Relaxed structures from a DFT study of the reaction SiCl4 → SiCl3* + Cl* (dissociative adsorption) on bare wurtzite ZnO(10-10)

They can include metastable forms, forms that only their symmetry keeps from distorting, and reference structures, such as a clean host or a free molecule. Many lattices were held, and may come from another functional. Learned potentials proposed many of the starting structures, and made any amorphous part.

A slab (4 Cl, 64 O, 1 Si and 64 Zn atoms), relaxed in r2SCAN+rVV10 with the first 64 atoms held:
133
Lattice="12.9027 0 0 0 10.3924 0 0 0 27.5" pbc="T T F"
O 1.611 1.972 6
O 4.837 1.972 6
O 8.062 1.972 6
O 11.288 1.972 6
O 1.611 7.168 6
O 4.837 7.168 6
O 8.062 7.168 6
O 11.288 7.168 6
Zn 1.607 0.163 6.344
Zn 4.833 0.163 6.344
Zn 8.059 0.163 6.344
Zn 11.284 0.163 6.344
Zn 1.607 5.359 6.344
Zn 4.833 5.359 6.344
Zn 8.059 5.359 6.344
Zn 11.284 5.359 6.344
Zn 3.224 2.578 6.815
Zn 6.45 2.578 6.815
Zn 9.675 2.578 6.815
Zn 12.901 2.578 6.815
Zn 3.224 7.774 6.815
Zn 6.45 7.774 6.815
Zn 9.675 7.774 6.815
Zn 12.901 7.774 6.815
O 3.22 4.541 6.964
O 6.446 4.541 6.964
O 9.671 4.541 6.964
O 12.897 4.541 6.964
O 3.22 9.737 6.964
O 6.446 9.737 6.964
O 9.671 9.737 6.964
O 12.897 9.737 6.964
O 0.003 1.941 8.765
O 3.228 1.941 8.765
O 6.454 1.941 8.765
O 9.68 1.941 8.765
O 0.003 7.137 8.765
O 3.228 7.137 8.765
O 6.454 7.137 8.765
O 9.68 7.137 8.765
Zn -0.001 5.179 8.878
Zn 3.225 5.179 8.878
Zn 6.45 5.179 8.878
Zn 9.676 5.179 8.878
Zn -0.001 10.376 8.878
Zn 3.225 10.376 8.878
Zn 6.45 10.376 8.878
Zn 9.676 10.376 8.878
Zn 1.616 2.556 9.675
Zn 4.841 2.556 9.675
Zn 8.067 2.556 9.675
Zn 11.293 2.556 9.675
Zn 1.616 7.752 9.675
Zn 4.841 7.752 9.675
Zn 8.067 7.752 9.675
Zn 11.293 7.752 9.675
O 1.612 4.53 9.758
O 4.838 4.53 9.758
O 8.064 4.53 9.758
O 11.289 4.53 9.758
O 1.612 9.726 9.758
O 4.838 9.726 9.758
O 8.064 9.726 9.758
O 11.289 9.726 9.758
O 8.057 7.131 11.546
O 11.31 7.138 11.546
O 1.621 1.928 11.559
O 4.851 1.929 11.565
O 8.08 1.928 11.572
O 11.305 1.945 11.551
Zn 1.638 5.188 11.631
Zn 4.855 5.168 11.645
Zn 8.06 5.159 11.64
Zn 11.274 5.169 11.636
O 4.864 7.147 11.593
O 1.597 7.167 11.6
Zn 1.615 10.343 11.64
Zn 8.051 10.346 11.64
Zn 11.312 10.377 11.609
Zn 4.843 10.339 11.651
Zn 0.008 2.629 12.415
Zn 3.238 2.583 12.446
Zn 9.682 7.8 12.411
Zn 6.466 2.576 12.463
Zn 9.699 2.553 12.476
O 9.674 4.505 12.521
O 0.012 4.587 12.533
Zn 12.864 7.749 12.534
Zn 3.24 7.778 12.472
Zn 6.497 7.753 12.541
O 9.713 9.772 12.542
O 3.233 4.547 12.555
O 6.455 4.538 12.568
O 3.218 9.742 12.573
O 6.454 9.72 12.558
O 12.884 9.723 12.572
O 9.683 7.147 14.211
O 12.879 1.955 14.289
Zn 0.059 0.009 14.405
O 3.228 1.939 14.364
O 6.471 1.894 14.367
O 9.757 1.905 14.404
Zn 9.629 5.184 14.431
O 3.216 7.149 14.402
Zn 9.611 10.333 14.423
Zn 0.034 5.199 14.459
Zn 3.237 5.169 14.511
Zn 6.472 5.172 14.527
O 6.532 7.143 14.466
O 12.833 7.213 14.496
Zn 6.467 10.301 14.517
Zn 3.228 10.362 14.525
Zn 1.598 2.746 14.961
Zn 4.865 2.741 14.974
Zn 8.098 2.69 14.991
Zn 4.878 7.918 15.014
Zn 11.321 2.817 15.109
Zn 1.61 7.959 15.052
O 8.08 4.504 15.306
O 1.61 4.562 15.314
O 4.846 4.554 15.323
O 11.288 4.669 15.261
Zn 8.194 7.811 15.335
O 4.831 9.741 15.336
O 8.086 9.699 15.299
Zn 11.168 7.438 15.422
O 1.581 9.791 15.354
O 11.306 9.821 15.572
Si 11.376 10.276 17.12
Cl 9.7 7.209 17.153
Cl 12.259 1.776 17.294
Cl 9.588 0.174 18
Cl 12.56 9.03 18.189

A slab (4 Cl, 64 O, 1 Si and 64 Zn atoms), relaxed in r2SCAN+rVV10 with the first 64 atoms held:
133
Lattice="12.9027 0 0 0 10.3924 0 0 0 27.5" pbc="T T F"
O 1.611 1.972 6
O 4.837 1.972 6
O 8.062 1.972 6
O 11.288 1.972 6
O 1.611 7.168 6
O 4.837 7.168 6
O 8.062 7.168 6
O 11.288 7.168 6
Zn 1.607 0.163 6.344
Zn 4.833 0.163 6.344
Zn 8.059 0.163 6.344
Zn 11.284 0.163 6.344
Zn 1.607 5.359 6.344
Zn 4.833 5.359 6.344
Zn 8.059 5.359 6.344
Zn 11.284 5.359 6.344
Zn 3.224 2.578 6.815
Zn 6.45 2.578 6.815
Zn 9.675 2.578 6.815
Zn 12.901 2.578 6.815
Zn 3.224 7.774 6.815
Zn 6.45 7.774 6.815
Zn 9.675 7.774 6.815
Zn 12.901 7.774 6.815
O 3.22 4.541 6.964
O 6.446 4.541 6.964
O 9.671 4.541 6.964
O 12.897 4.541 6.964
O 3.22 9.737 6.964
O 6.446 9.737 6.964
O 9.671 9.737 6.964
O 12.897 9.737 6.964
O 0.003 1.941 8.765
O 3.228 1.941 8.765
O 6.454 1.941 8.765
O 9.68 1.941 8.765
O 0.003 7.137 8.765
O 3.228 7.137 8.765
O 6.454 7.137 8.765
O 9.68 7.137 8.765
Zn -0.001 5.179 8.878
Zn 3.225 5.179 8.878
Zn 6.45 5.179 8.878
Zn 9.676 5.179 8.878
Zn -0.001 10.376 8.878
Zn 3.225 10.376 8.878
Zn 6.45 10.376 8.878
Zn 9.676 10.376 8.878
Zn 1.616 2.556 9.675
Zn 4.841 2.556 9.675
Zn 8.067 2.556 9.675
Zn 11.293 2.556 9.675
Zn 1.616 7.752 9.675
Zn 4.841 7.752 9.675
Zn 8.067 7.752 9.675
Zn 11.293 7.752 9.675
O 1.612 4.53 9.758
O 4.838 4.53 9.758
O 8.064 4.53 9.758
O 11.289 4.53 9.758
O 1.612 9.726 9.758
O 4.838 9.726 9.758
O 8.064 9.726 9.758
O 11.289 9.726 9.758
O 1.63 1.935 11.564
O 4.845 1.934 11.563
O 8.07 1.937 11.565
O 11.309 1.938 11.565
Zn 1.622 5.151 11.643
Zn 4.852 5.151 11.643
Zn 8.077 5.152 11.644
Zn 11.3 5.152 11.644
O 1.622 7.129 11.561
O 4.85 7.13 11.561
O 8.077 7.129 11.561
O 11.299 7.129 11.561
Zn 1.627 10.354 11.644
Zn 4.845 10.353 11.644
Zn 8.072 10.354 11.644
Zn 11.301 10.355 11.644
Zn 9.69 2.581 12.44
Zn 0.01 7.778 12.442
Zn 3.236 7.777 12.443
Zn 6.464 7.778 12.442
Zn 9.689 7.78 12.444
Zn 0.025 2.58 12.462
Zn 3.239 2.579 12.473
Zn 6.451 2.58 12.46
O 0.008 4.541 12.56
O 3.236 4.541 12.552
O 6.465 4.541 12.56
O 9.688 4.542 12.565
O 0.011 9.739 12.562
O 3.235 9.737 12.568
O 6.46 9.738 12.562
O 9.687 9.741 12.564
O 0.022 1.947 14.373
O 6.463 1.947 14.371
O 9.695 1.946 14.358
O 3.243 1.953 14.375
O 0.011 7.138 14.357
O 3.24 7.132 14.357
O 6.472 7.139 14.357
O 9.692 7.146 14.362
Zn 0.016 5.169 14.506
Zn 3.238 5.159 14.494
Zn 6.463 5.169 14.507
Zn 9.69 5.179 14.513
Zn 0.016 10.373 14.507
Zn 3.24 10.38 14.516
Zn 6.461 10.373 14.508
Zn 9.692 10.374 14.515
Zn 8.082 2.768 14.972
Zn 11.308 2.77 14.975
Zn 1.629 7.953 14.97
Zn 4.853 7.951 14.97
Zn 8.079 7.969 14.978
Zn 11.307 7.965 14.981
Zn 1.632 2.741 15.079
Zn 4.856 2.743 15.078
O 1.626 4.581 15.334
O 4.851 4.582 15.333
O 8.077 4.575 15.343
O 11.303 4.578 15.343
O 1.626 9.76 15.341
O 4.852 9.758 15.343
O 8.075 9.778 15.346
O 11.306 9.774 15.346
Cl 1.616 1.718 17.571
Cl 4.901 1.756 17.585
Cl 3.227 4.546 18.274
Si 3.245 2.559 18.472
Cl 3.243 2.006 20.408

A slab (4 Cl, 64 O, 1 Si and 64 Zn atoms), relaxed in r2SCAN+rVV10 with the first 64 atoms held:
133
Lattice="12.9027 0 0 0 10.3924 0 0 0 27.5" pbc="T T F"
O 1.611 1.972 6
O 4.837 1.972 6
O 8.062 1.972 6
O 11.288 1.972 6
O 1.611 7.168 6
O 4.837 7.168 6
O 8.062 7.168 6
O 11.288 7.168 6
Zn 1.607 0.163 6.344
Zn 4.833 0.163 6.344
Zn 8.059 0.163 6.344
Zn 11.284 0.163 6.344
Zn 1.607 5.359 6.344
Zn 4.833 5.359 6.344
Zn 8.059 5.359 6.344
Zn 11.284 5.359 6.344
Zn 3.224 2.578 6.815
Zn 6.45 2.578 6.815
Zn 9.675 2.578 6.815
Zn 12.901 2.578 6.815
Zn 3.224 7.774 6.815
Zn 6.45 7.774 6.815
Zn 9.675 7.774 6.815
Zn 12.901 7.774 6.815
O 3.22 4.541 6.964
O 6.446 4.541 6.964
O 9.671 4.541 6.964
O 12.897 4.541 6.964
O 3.22 9.737 6.964
O 6.446 9.737 6.964
O 9.671 9.737 6.964
O 12.897 9.737 6.964
O 0.003 1.941 8.765
O 3.228 1.941 8.765
O 6.454 1.941 8.765
O 9.68 1.941 8.765
O 0.003 7.137 8.765
O 3.228 7.137 8.765
O 6.454 7.137 8.765
O 9.68 7.137 8.765
Zn -0.001 5.179 8.878
Zn 3.225 5.179 8.878
Zn 6.45 5.179 8.878
Zn 9.676 5.179 8.878
Zn -0.001 10.376 8.878
Zn 3.225 10.376 8.878
Zn 6.45 10.376 8.878
Zn 9.676 10.376 8.878
Zn 1.616 2.556 9.675
Zn 4.841 2.556 9.675
Zn 8.067 2.556 9.675
Zn 11.293 2.556 9.675
Zn 1.616 7.752 9.675
Zn 4.841 7.752 9.675
Zn 8.067 7.752 9.675
Zn 11.293 7.752 9.675
O 1.612 4.53 9.758
O 4.838 4.53 9.758
O 8.064 4.53 9.758
O 11.289 4.53 9.758
O 1.612 9.726 9.758
O 4.838 9.726 9.758
O 8.064 9.726 9.758
O 11.289 9.726 9.758
O 1.617 1.936 11.563
O 4.839 1.938 11.566
O 8.078 1.938 11.565
O 11.303 1.936 11.562
Zn 11.296 5.15 11.645
Zn 1.624 5.151 11.644
Zn 4.847 5.154 11.645
Zn 8.071 5.153 11.644
O 1.625 7.128 11.559
O 4.848 7.131 11.562
O 8.069 7.131 11.561
O 11.294 7.128 11.56
Zn 1.623 10.354 11.643
Zn 4.843 10.355 11.645
Zn 8.069 10.355 11.644
Zn 11.293 10.354 11.642
Zn 6.459 2.583 12.44
Zn 0.008 7.771 12.438
Zn 3.235 7.779 12.444
Zn 6.459 7.782 12.445
Zn 9.683 7.779 12.441
Zn 0.01 2.584 12.467
Zn 3.222 2.582 12.463
Zn 9.698 2.581 12.459
O 0.008 4.545 12.558
O 3.236 4.543 12.562
O 6.459 4.543 12.565
O 9.682 4.542 12.56
O 0.006 9.733 12.55
O 3.232 9.74 12.566
O 6.457 9.742 12.565
O 9.682 9.74 12.564
O 0.008 1.948 14.366
O 3.227 1.956 14.377
O 6.46 1.95 14.358
O 9.698 1.953 14.371
O 0.014 7.137 14.354
O 3.237 7.143 14.36
O 6.463 7.15 14.363
O 9.681 7.142 14.357
Zn 0.012 5.165 14.507
Zn 3.23 5.174 14.509
Zn 6.464 5.183 14.514
Zn 9.69 5.172 14.508
Zn 0.007 10.376 14.482
Zn 3.233 10.383 14.514
Zn 6.458 10.379 14.516
Zn 9.691 10.382 14.512
Zn 4.848 2.778 14.973
Zn 8.078 2.769 14.97
Zn 1.622 7.963 14.97
Zn 4.847 7.969 14.979
Zn 8.077 7.976 14.977
Zn 11.301 7.952 14.965
Zn 1.609 2.745 15.071
Zn 11.312 2.751 15.07
O 1.623 4.58 15.341
O 4.848 4.585 15.342
O 8.075 4.577 15.342
O 11.3 4.586 15.339
O 1.614 9.772 15.332
O 4.844 9.778 15.345
O 8.076 9.784 15.345
O 11.305 9.762 15.328
Cl 11.164 1.813 17.613
Cl 1.588 1.851 17.653
Cl 12.854 9.401 18.268
Si 12.827 1.001 18.473
Cl 12.795 1.49 20.429

A slab (4 Cl, 64 O, 1 Si and 64 Zn atoms), relaxed in r2SCAN+rVV10 with the first 64 atoms held:
133
Lattice="12.9027 0 0 0 10.3924 0 0 0 27.5" pbc="T T F"
O 1.611 1.972 6
O 4.837 1.972 6
O 8.062 1.972 6
O 11.288 1.972 6
O 1.611 7.168 6
O 4.837 7.168 6
O 8.062 7.168 6
O 11.288 7.168 6
Zn 1.607 0.163 6.344
Zn 4.833 0.163 6.344
Zn 8.059 0.163 6.344
Zn 11.284 0.163 6.344
Zn 1.607 5.359 6.344
Zn 4.833 5.359 6.344
Zn 8.059 5.359 6.344
Zn 11.284 5.359 6.344
Zn 3.224 2.578 6.815
Zn 6.45 2.578 6.815
Zn 9.675 2.578 6.815
Zn 12.901 2.578 6.815
Zn 3.224 7.774 6.815
Zn 6.45 7.774 6.815
Zn 9.675 7.774 6.815
Zn 12.901 7.774 6.815
O 3.22 4.541 6.964
O 6.446 4.541 6.964
O 9.671 4.541 6.964
O 12.897 4.541 6.964
O 3.22 9.737 6.964
O 6.446 9.737 6.964
O 9.671 9.737 6.964
O 12.897 9.737 6.964
O 0.003 1.941 8.765
O 3.228 1.941 8.765
O 6.454 1.941 8.765
O 9.68 1.941 8.765
O 0.003 7.137 8.765
O 3.228 7.137 8.765
O 6.454 7.137 8.765
O 9.68 7.137 8.765
Zn -0.001 5.179 8.878
Zn 3.225 5.179 8.878
Zn 6.45 5.179 8.878
Zn 9.676 5.179 8.878
Zn -0.001 10.376 8.878
Zn 3.225 10.376 8.878
Zn 6.45 10.376 8.878
Zn 9.676 10.376 8.878
Zn 1.616 2.556 9.675
Zn 4.841 2.556 9.675
Zn 8.067 2.556 9.675
Zn 11.293 2.556 9.675
Zn 1.616 7.752 9.675
Zn 4.841 7.752 9.675
Zn 8.067 7.752 9.675
Zn 11.293 7.752 9.675
O 1.612 4.53 9.758
O 4.838 4.53 9.758
O 8.064 4.53 9.758
O 11.289 4.53 9.758
O 1.612 9.726 9.758
O 4.838 9.726 9.758
O 8.064 9.726 9.758
O 11.289 9.726 9.758
O 1.616 1.938 11.568
O 4.85 1.937 11.564
O 8.079 1.936 11.56
O 11.308 1.933 11.559
Zn 1.625 5.152 11.646
Zn 4.852 5.153 11.645
Zn 8.076 5.155 11.643
Zn 11.306 5.154 11.643
O 1.623 7.13 11.564
O 4.854 7.13 11.562
O 8.078 7.132 11.563
O 11.303 7.13 11.562
Zn 1.624 10.354 11.643
Zn 4.855 10.353 11.643
Zn 8.08 10.353 11.644
Zn 11.303 10.351 11.643
Zn 3.234 2.58 12.448
Zn 6.468 2.582 12.446
Zn 9.699 2.593 12.442
Zn 3.24 7.78 12.44
Zn 6.467 7.779 12.448
Zn 0.003 2.583 12.472
Zn 0.01 7.775 12.454
Zn 9.693 7.77 12.453
O 0.013 4.544 12.566
O 3.238 4.54 12.561
O 6.464 4.543 12.564
O 9.689 4.552 12.558
O 0.012 9.736 12.564
O 3.239 9.74 12.557
O 6.465 9.74 12.563
O 9.691 9.731 12.56
O 9.69 1.95 14.331
O 0.012 1.949 14.385
O 3.238 1.949 14.368
O 6.466 1.947 14.362
O -0.001 7.139 14.372
O 3.248 7.139 14.355
O 6.473 7.143 14.365
O 9.698 7.141 14.374
Zn 3.243 5.173 14.509
Zn 6.474 5.176 14.515
Zn 9.703 5.167 14.512
Zn 12.899 5.165 14.518
Zn 0.029 10.376 14.505
Zn 3.25 10.375 14.506
Zn 6.469 10.375 14.513
Zn 9.686 10.385 14.495
Zn 1.626 2.775 14.994
Zn 4.856 2.769 14.983
Zn 8.086 2.762 14.979
Zn 1.628 7.941 14.971
Zn 4.857 7.963 14.98
Zn 8.085 7.966 14.988
Zn 11.3 7.977 15.003
Zn 11.294 2.713 15.094
O 1.626 4.587 15.34
O 4.857 4.579 15.34
O 8.085 4.571 15.342
O 11.3 4.552 15.348
O 1.64 9.753 15.321
O 4.857 9.772 15.342
O 8.083 9.777 15.341
O 11.306 9.797 15.338
Cl 10.401 1.818 17.517
Cl 0.168 10.287 18.007
Cl 10.012 8.916 18.127
Si 11.14 0.16 18.487
Cl 10.982 0.585 20.459

A slab (4 Cl, 64 O, 1 Si and 64 Zn atoms), relaxed in r2SCAN+rVV10 with the first 64 atoms held:
133
Lattice="12.9027 0 0 0 10.3924 0 0 0 27.5" pbc="T T F"
O 1.611 1.972 6
O 4.837 1.972 6
O 8.062 1.972 6
O 11.288 1.972 6
O 1.611 7.168 6
O 4.837 7.168 6
O 8.062 7.168 6
O 11.288 7.168 6
Zn 1.607 0.163 6.344
Zn 4.833 0.163 6.344
Zn 8.059 0.163 6.344
Zn 11.284 0.163 6.344
Zn 1.607 5.359 6.344
Zn 4.833 5.359 6.344
Zn 8.059 5.359 6.344
Zn 11.284 5.359 6.344
Zn 3.224 2.578 6.815
Zn 6.45 2.578 6.815
Zn 9.676 2.578 6.815
Zn 12.901 2.578 6.815
Zn 3.224 7.774 6.815
Zn 6.45 7.774 6.815
Zn 9.676 7.774 6.815
Zn 12.901 7.774 6.815
O 3.22 4.541 6.964
O 6.446 4.541 6.964
O 9.672 4.541 6.964
O 12.897 4.541 6.964
O 3.22 9.737 6.964
O 6.446 9.737 6.964
O 9.672 9.737 6.964
O 12.897 9.737 6.964
O 0.003 1.941 8.765
O 3.228 1.941 8.765
O 6.454 1.941 8.765
O 9.68 1.941 8.765
O 0.003 7.137 8.765
O 3.228 7.137 8.765
O 6.454 7.137 8.765
O 9.68 7.137 8.765
Zn -0.001 5.179 8.878
Zn 3.225 5.179 8.878
Zn 6.45 5.179 8.878
Zn 9.676 5.179 8.878
Zn -0.001 10.376 8.878
Zn 3.225 10.376 8.878
Zn 6.45 10.376 8.878
Zn 9.676 10.376 8.878
Zn 1.616 2.556 9.675
Zn 4.841 2.556 9.675
Zn 8.067 2.556 9.675
Zn 11.293 2.556 9.675
Zn 1.616 7.752 9.675
Zn 4.841 7.752 9.675
Zn 8.067 7.752 9.675
Zn 11.293 7.752 9.675
O 1.612 4.53 9.758
O 4.838 4.53 9.758
O 8.064 4.53 9.758
O 11.289 4.53 9.758
O 1.612 9.726 9.758
O 4.838 9.726 9.758
O 8.064 9.726 9.758
O 11.289 9.726 9.758
O 1.625 1.934 11.563
O 4.847 1.936 11.563
O 8.073 1.934 11.562
O 11.3 1.935 11.562
Zn 1.618 5.158 11.644
Zn 4.847 5.157 11.645
Zn 8.077 5.158 11.643
Zn 11.3 5.153 11.645
O 1.614 7.133 11.564
O 4.846 7.134 11.565
O 8.078 7.134 11.564
O 11.296 7.127 11.559
Zn 1.623 10.349 11.644
Zn 8.069 10.348 11.644
Zn 4.844 10.35 11.643
Zn 11.296 10.35 11.643
Zn 0.012 2.576 12.45
Zn 3.236 2.586 12.449
Zn 6.462 2.585 12.446
Zn 9.687 2.577 12.45
Zn 6.464 7.777 12.45
Zn 3.227 7.775 12.451
Zn 9.696 7.779 12.462
Zn 12.898 7.781 12.459
O 0.008 4.536 12.564
O 3.232 4.546 12.563
O 6.462 4.545 12.561
O 9.686 4.537 12.563
O 0.008 9.742 12.557
O 3.234 9.737 12.563
O 6.456 9.738 12.561
O 9.682 9.74 12.559
O 0.01 1.937 14.367
O 3.24 1.948 14.365
O 6.462 1.948 14.362
O 9.695 1.936 14.366
O 0.012 7.139 14.358
O 3.232 7.144 14.369
O 6.464 7.145 14.368
O 9.685 7.141 14.363
Zn 0.014 5.176 14.507
Zn 3.229 5.178 14.515
Zn 6.468 5.179 14.512
Zn 9.683 5.176 14.508
Zn 3.237 10.373 14.509
Zn 6.455 10.374 14.507
Zn 9.696 10.355 14.509
Zn 12.901 10.356 14.507
Zn 1.623 2.758 14.989
Zn 4.853 2.774 14.981
Zn 8.082 2.757 14.983
Zn 11.304 2.765 14.984
Zn 1.615 7.963 14.989
Zn 4.848 7.961 14.987
Zn 8.081 7.966 14.987
Zn 11.302 7.894 15.108
O 1.619 4.569 15.347
O 4.849 4.583 15.337
O 8.076 4.567 15.343
O 11.3 4.576 15.344
O 11.299 9.744 15.334
O 1.623 9.776 15.338
O 4.847 9.772 15.343
O 8.069 9.78 15.337
Cl 11.338 6.871 17.48
Cl 9.612 9.595 18.226
Cl 0.051 9.664 18.242
Si 11.302 8.589 18.63
Cl 11.305 7.976 20.554

A slab (4 Cl, 64 O, 1 Si and 64 Zn atoms), relaxed in r2SCAN+rVV10 with the first 64 atoms held:
133
Lattice="12.9027 0 0 0 10.3924 0 0 0 27.5" pbc="T T F"
O 1.611 1.972 6
O 4.837 1.972 6
O 8.062 1.972 6
O 11.288 1.972 6
O 1.611 7.168 6
O 4.837 7.168 6
O 8.062 7.168 6
O 11.288 7.168 6
Zn 1.607 0.163 6.344
Zn 4.833 0.163 6.344
Zn 8.059 0.163 6.344
Zn 11.284 0.163 6.344
Zn 1.607 5.359 6.344
Zn 4.833 5.359 6.344
Zn 8.059 5.359 6.344
Zn 11.284 5.359 6.344
Zn 3.224 2.578 6.815
Zn 6.45 2.578 6.815
Zn 9.675 2.578 6.815
Zn 12.901 2.578 6.815
Zn 3.224 7.774 6.815
Zn 6.45 7.774 6.815
Zn 9.675 7.774 6.815
Zn 12.901 7.774 6.815
O 3.22 4.541 6.964
O 6.446 4.541 6.964
O 9.671 4.541 6.964
O 12.897 4.541 6.964
O 3.22 9.737 6.964
O 6.446 9.737 6.964
O 9.671 9.737 6.964
O 12.897 9.737 6.964
O 0.003 1.941 8.765
O 3.228 1.941 8.765
O 6.454 1.941 8.765
O 9.68 1.941 8.765
O 0.003 7.137 8.765
O 3.228 7.137 8.765
O 6.454 7.137 8.765
O 9.68 7.137 8.765
Zn -0.001 5.179 8.878
Zn 3.225 5.179 8.878
Zn 6.45 5.179 8.878
Zn 9.676 5.179 8.878
Zn -0.001 10.376 8.878
Zn 3.225 10.376 8.878
Zn 6.45 10.376 8.878
Zn 9.676 10.376 8.878
Zn 1.616 2.556 9.675
Zn 4.841 2.556 9.675
Zn 8.067 2.556 9.675
Zn 11.293 2.556 9.675
Zn 1.616 7.752 9.675
Zn 4.841 7.752 9.675
Zn 8.067 7.752 9.675
Zn 11.293 7.752 9.675
O 1.612 4.53 9.758
O 4.838 4.53 9.758
O 8.064 4.53 9.758
O 11.289 4.53 9.758
O 1.612 9.726 9.758
O 4.838 9.726 9.758
O 8.064 9.726 9.758
O 11.289 9.726 9.758
O 1.625 1.932 11.56
O 4.852 1.932 11.561
O 8.072 1.932 11.56
O 11.299 1.933 11.56
Zn 1.62 5.157 11.644
Zn 4.848 5.159 11.644
Zn 8.075 5.158 11.644
Zn 11.303 5.157 11.644
O 1.616 7.13 11.562
O 4.84 7.135 11.566
O 8.079 7.134 11.565
O 11.304 7.13 11.562
Zn 1.625 10.346 11.644
Zn 4.847 10.347 11.644
Zn 8.07 10.348 11.644
Zn 11.297 10.347 11.643
Zn 0.012 2.581 12.439
Zn 3.239 2.582 12.44
Zn 6.463 2.583 12.446
Zn 9.686 2.58 12.44
Zn 6.461 7.778 12.44
Zn 0.009 7.776 12.472
Zn 3.22 7.776 12.461
Zn 9.699 7.777 12.458
O 0.01 4.541 12.567
O 3.235 4.542 12.562
O 6.461 4.543 12.564
O 9.687 4.541 12.561
O 0.009 9.738 12.553
O 3.236 9.736 12.561
O 6.459 9.738 12.566
O 9.683 9.738 12.56
O 0.017 1.935 14.352
O 3.248 1.942 14.355
O 6.468 1.948 14.363
O 9.688 1.942 14.356
O 0.011 7.149 14.373
O 3.228 7.143 14.373
O 6.464 7.142 14.358
O 9.695 7.142 14.368
Zn 0.012 5.184 14.514
Zn 3.234 5.177 14.507
Zn 6.467 5.178 14.514
Zn 9.693 5.176 14.506
Zn 0.011 10.355 14.496
Zn 3.236 10.364 14.509
Zn 6.463 10.373 14.516
Zn 9.691 10.365 14.507
Zn 1.63 2.754 14.965
Zn 4.854 2.773 14.975
Zn 8.083 2.77 14.979
Zn 11.309 2.755 14.964
Zn 4.848 7.962 14.971
Zn 8.079 7.964 14.971
Zn 1.621 7.939 15.082
Zn 11.302 7.938 15.077
O 1.624 4.561 15.339
O 4.848 4.581 15.343
O 8.081 4.579 15.346
O 11.302 4.561 15.339
O 1.623 9.778 15.336
O 4.85 9.769 15.343
O 8.077 9.771 15.343
O 11.302 9.777 15.334
Cl 1.626 6.926 17.576
Cl 11.244 6.949 17.575
Cl 0.002 9.735 18.318
Si 12.892 7.746 18.482
Cl 12.884 7.162 20.408

A slab (4 Cl, 64 O, 1 Si and 64 Zn atoms), relaxed in r2SCAN+rVV10 with the first 64 atoms held:
133
Lattice="12.9027 0 0 0 10.3924 0 0 0 27.5" pbc="T T F"
O 1.611 1.972 6
O 4.837 1.972 6
O 8.062 1.972 6
O 11.288 1.972 6
O 1.611 7.168 6
O 4.837 7.168 6
O 8.062 7.168 6
O 11.288 7.168 6
Zn 1.607 0.163 6.344
Zn 4.833 0.163 6.344
Zn 8.059 0.163 6.344
Zn 11.284 0.163 6.344
Zn 1.607 5.359 6.344
Zn 4.833 5.359 6.344
Zn 8.059 5.359 6.344
Zn 11.284 5.359 6.344
Zn 3.224 2.578 6.815
Zn 6.45 2.578 6.815
Zn 9.675 2.578 6.815
Zn 12.901 2.578 6.815
Zn 3.224 7.774 6.815
Zn 6.45 7.774 6.815
Zn 9.675 7.774 6.815
Zn 12.901 7.774 6.815
O 3.22 4.541 6.964
O 6.446 4.541 6.964
O 9.671 4.541 6.964
O 12.897 4.541 6.964
O 3.22 9.737 6.964
O 6.446 9.737 6.964
O 9.671 9.737 6.964
O 12.897 9.737 6.964
O 0.003 1.941 8.765
O 3.228 1.941 8.765
O 6.454 1.941 8.765
O 9.68 1.941 8.765
O 0.003 7.137 8.765
O 3.228 7.137 8.765
O 6.454 7.137 8.765
O 9.68 7.137 8.765
Zn -0.001 5.179 8.878
Zn 3.225 5.179 8.878
Zn 6.45 5.179 8.878
Zn 9.676 5.179 8.878
Zn -0.001 10.376 8.878
Zn 3.225 10.376 8.878
Zn 6.45 10.376 8.878
Zn 9.676 10.376 8.878
Zn 1.616 2.556 9.675
Zn 4.841 2.556 9.675
Zn 8.067 2.556 9.675
Zn 11.293 2.556 9.675
Zn 1.616 7.752 9.675
Zn 4.841 7.752 9.675
Zn 8.067 7.752 9.675
Zn 11.293 7.752 9.675
O 1.612 4.53 9.758
O 4.838 4.53 9.758
O 8.064 4.53 9.758
O 11.289 4.53 9.758
O 1.612 9.726 9.758
O 4.838 9.726 9.758
O 8.064 9.726 9.758
O 11.289 9.726 9.758
O 11.312 1.931 11.545
O 1.626 1.923 11.558
O 4.852 1.932 11.565
O 8.073 1.919 11.568
Zn 1.646 5.2 11.616
Zn 8.042 5.174 11.627
Zn 11.277 5.185 11.622
O 4.859 7.144 11.596
O 8.064 7.142 11.551
O 1.58 7.176 11.606
O 11.308 7.151 11.554
Zn 1.616 10.336 11.646
Zn 4.844 10.34 11.65
Zn 8.053 10.335 11.645
Zn 11.314 10.361 11.615
Zn 4.856 5.166 11.651
Zn 0.011 2.606 12.415
Zn 3.238 2.586 12.443
Zn 9.687 7.808 12.446
Zn 9.701 2.531 12.457
Zn 6.467 2.579 12.463
O 9.67 4.485 12.464
O 0.015 4.568 12.494
Zn 6.495 7.747 12.546
Zn 3.23 7.774 12.478
O 6.457 4.543 12.584
O 3.228 4.553 12.562
Zn 12.848 7.767 12.571
O 3.223 9.738 12.569
O 6.452 9.714 12.554
O 12.888 9.742 12.599
O 9.713 9.781 12.562
O 9.67 7.084 14.218
O 12.872 2.02 14.313
Zn 9.529 5.121 14.329
Zn 0.038 0.054 14.438
O 3.241 1.933 14.358
O 6.456 1.882 14.361
O 9.774 1.975 14.402
Zn 0.123 5.167 14.376
O 3.2 7.159 14.413
Zn 9.649 10.377 14.444
Zn 3.238 5.181 14.52
O 6.549 7.152 14.478
O 12.837 7.17 14.505
Zn 6.463 10.287 14.513
Zn 3.239 10.353 14.518
Zn 6.474 5.184 14.556
Zn 1.627 2.728 14.985
Zn 4.867 2.749 14.975
Zn 8.077 2.65 15.004
Zn 4.878 7.904 15.016
Zn 11.323 2.901 15.14
Zn 1.578 7.98 15.057
O 11.286 4.797 15.203
O 1.625 4.546 15.342
O 8.066 4.468 15.334
O 4.844 4.559 15.334
Zn 8.243 7.846 15.325
O 4.835 9.729 15.34
O 8.102 9.729 15.281
O 1.583 9.814 15.34
Zn 11.17 6.902 15.488
O 11.305 10.07 15.587
Si 11.348 0.055 17.138
Cl 9.724 7.249 17.19
Cl 12.164 1.995 17.352
Cl 9.545 0.266 18.012
Cl 12.568 9.242 18.206
